Calculated properties

Crystal & Symmetry & Method & Result \\
\hline
Cu$_8$K$_3$Te$_2$S$_4$ & C2/m & r²SCAN & average net Bader charge per K atom 0.81 e; average net Bader charge per Cu atom 0.34 e; average net Bader charge per Te atom -0.57 e; average net Bader charge per S atom -1.00 e \\
Ni-Cu-Zn compound Ni$_5$CuZn$_3$ & P$\bar{6}$2m & r²SCAN & Ni 3d electron count per atom (filled states) 9.0; occupied Ni 3d band center relative to the Fermi level -1.70 eV; Cu 3d electron count per atom (filled states) 9.8; occupied Cu 3d band center relative to the Fermi level -3.13 eV; Zn 3d electron count per atom (filled states) 10; occupied Zn 3d band center relative to the Fermi level -7.41 eV \\
Ni-Pd-Au compound Ni$_4$PdAu & F$\bar{4}$3m & r²SCAN & formation energy per atom 0.09 eV atom⁻¹ \\
La-Pt-Au-Zn compound La$_2$Pt$_3$AuZn$_4$ & P$\bar{4}$m2 & r²SCAN & perceptual lightness L* 77; CIELAB a* (+ red, − green) 6; CIELAB yellow-blue coordinate b* 4; CIE 1976 a,b chroma 7 \\
ZnSc2S4 & Fd-3m & r2SCAN shifted to the HSE06 gap & n(0) 2.54; high-frequency dielectric constant 6.45; refractive index at a wavelength of 589 nm 2.73; optical absorption edge at 1 μm⁻¹ (direct transitions only) 2.71 eV; calculated energy difference ΔE (absorption onset minus band gap) 1.15 eV; optical absorption edge at 10 μm⁻¹ (direct transitions only) 3.43 eV \\
La-Pt-Zn compound LaPt$_2$Zn$_2$ & P4/mmm & r²SCAN & 11 component of the elastic stiffness tensor in Voigt notation 174 GPa; 12 component of the elastic stiffness tensor in Voigt notation 73.7 GPa; 13 component of the elastic stiffness tensor in Voigt notation 94.6 GPa; 33 component of the elastic stiffness tensor in Voigt notation 224 GPa; 44 component of the elastic stiffness tensor in Voigt notation 35.1 GPa; 66 component of the elastic stiffness tensor in Voigt notation 12.7 GPa \\
barium calcium uranium oxide (Ba$_3$CaU$_2$O$_9$) & P$\bar{3}$m1 & r2SCAN+U & shortest U–O distance 2.09 angstrom; shortest Ca–O distance 2.29 angstrom; shortest Ba–O distance 2.99 angstrom \\
Tl3NbSe3S & R3m & r2SCAN+rVV10 & E_above_hull 6 meV atom⁻¹; cohesive energy per atom 3.83 eV atom⁻¹; ρ 6.80 g/cm3; E$_{form}$ (SOC) -0.648 eV atom⁻¹ \\
potassium palladium indium oxide (K$_3$PdIn$_2$O$_6$) & C2/m & r2SCAN shifted to the HSE06 gap & calculated energy difference ΔE (absorption onset minus band gap) 0.08 eV; optical absorption edge at 10 μm⁻¹ (direct transitions only) 2.65 eV; α$_{dir}$(589 nm) 0.00 per μm; ideal solar cell efficiency for a 0.5 μm thick absorber with direct absorption only 5.6 % \\
lanthanum indium telluride (La$_2$InTe) & Pmmm & r2SCAN+rVV10 & real part of the dielectric function at 633 nm 0.79; absorptive part ε$_2$ of the complex permittivity for 633 nm light 9.5 \\
cubic antiperovskite BiSr$_3$N & - & r2SCAN+rVV10 & formation energy per atom -1.11 eV atom⁻¹ \\
SrCu3Ti4O12 & Im-3 & r²SCAN & 11 component of the elastic stiffness tensor in Voigt notation 417 GPa; 12 component of the elastic stiffness tensor in Voigt notation 129 GPa; 44 component of the elastic stiffness tensor in Voigt notation 112 GPa \\